AlB2-type zirconium boride / MS1 / average DOS within approximately ±0.4 eV of the Fermi level: 0.101 states/eV per atom
cubic Ti3Sn [Pm-3m, cubic] / r²SCAN+SOC / average DOS within approximately ±0.4 eV of the Fermi level: 1.345 states/eV per atom
tetragonal Sc4RuAg3 [P4/mmm, tetragonal], neutral missing scandium atom (V(Sc)) (13-fold site), 32-atom cell / GGA-PBEsol / average DOS within approximately ±0.4 eV of the Fermi level: 0.846 states/eV per atom
Cu3SbS4 [Pmn21], P substituting for Sb, 1 in 4 / SOGGA / average DOS within approximately ±0.4 eV of the Fermi level: 0.191 states/eV per atom
CaMg5AlIn [C2/c] / AM05 (remark: doubtful) / average DOS within approximately ±0.4 eV of the Fermi level: 0.360 states/eV per atom
cubic HfFeIrGa [F-43m, cubic] / GGA-PBEsol / average DOS within approximately ±0.4 eV of the Fermi level: 0.308 states/eV per atom
tetragonal Sr2Pt4Zn3Al [P-4m2, tetragonal] / r²SCAN / average DOS within approximately ±0.4 eV of the Fermi level: 0.329 states/eV per atom
trigonal WTi2C2Si [P3m1, trigonal], zirconium incorporated on the titanium sublattice (Zr(Ti)) (site 3 of 4), 1 in 16 / r²SCAN+rVV10 (remark: doubtful: the cells may differ in a second way, such as a distortion that only some of them made, so their differences needn't come from the stated change) / average DOS within approximately ±0.4 eV of the Fermi level: 0.359 states/eV per atom